Simulation summary

r²SCAN run on IrCo2 (C2/m) finished: minimum nearest-neighbour distance = 2.449 Å